Simulation summary

Formula  Symmetry  System  Theory  Remark  Result
BiMgSbSe₄  C2/m, monoclinic  +2% uniaxial strain along [100], other dimensions held  MACE-MPA-0+D3(BJ) (machine-learned potential)  -  strain energy 1.947 meV per atom; tension-positive uniaxial stress 1.166 GPa
BiMgKH₆  P3m1, trigonal  -  DFT (r2SCAN)  -  E_form 0.09 eV atom⁻¹
MoWS₂Te₂  -  nanosheet, +4.8% biaxial strain in its plane  rev-vdW-DF2  -  conduction-band effective mass 0.38 m_e
SnCaO₂  P4mm, tetragonal  -  PBE+D3(BJ)  doubtful  c-axis lattice parameter 4.322 angstrom
InYTe₂Cl₂  -  nanosheet  revPBE  -  conduction-band effective mass 0.80 m_e
Na₃HF₂  C2/m, monoclinic  -1.6% uniaxial strain along [100]  PET-OMAD-S (machine-learned potential)  -  strain energy 0.738 meV per atom; tension-positive uniaxial stress -1.174 GPa
Al₄N₃P  Pm, monoclinic  +1.5% biaxial strain in the (001) plane  DFT (PBE)  -  unit-cell edge length a 5.407 angstrom; b lattice parameter 3.349 angstrom; c-axis lattice parameter 5.732 angstrom; ρ 2.894 g cm⁻³; average nearest-neighbor distance 1.972 angstrom; minimum first-shell distance around N 1.877 angstrom
VTaO₅  Pm, monoclinic  -  DFT (PBEsol)  -  average distance from the V site to its 6 nearest neighbors 1.904 angstrom
Zr₃CN₂  I4/mmm, tetragonal  -  MACE-MPA-0 (machine-learned potential)  -  mean atomic volume 12.5 Å³ per atom
MgSnO₂  P2₁/m, monoclinic  -  DFT (LDA)  -  hole effective mass mh* harmonically averaged over directions 1.101 m_e
HfWSi₂O₈  Imm2, orthorhombic  +2% biaxial strain in the (001) plane, other dimensions held  DFT (PBEsol)  -  strain energy 11.74 meV per atom; average of the two in-plane principal stresses (tension taken as positive) 9.633 GPa
PdBrCl  Cc  +2% uniaxial strain along [100]  rev-vdW-DF2  -  unit-cell edge length a 12.61 angstrom; b lattice parameter 3.841 angstrom; c-axis lattice parameter 6.448 angstrom; ρ 4.828 g cm⁻³; average nearest-neighbor distance 2.375 angstrom; minimum first-shell distance around Pd 2.341 angstrom
NbSiC₂  P3m1, trigonal  -  DFT (r2SCAN)  -  N(E) within ~0.2 eV of EF 0.331 states/eV per atom
AlGaInN₃  P3m1, trigonal  -  DFT (PBEsol)  -  computed band gap 0.72 eV
MoTiCN  R3m, rhombohedral  -  SevenNet-l3i5 (machine-learned potential)  without LO-TO splitting  top zone-centre optical mode 731 cm^-1
SbBN2  P-6m2  on the lattice of AlBN2  rev-vdW-DF2  doubtful  mean Fermi speed 3.529 10⁵ m/s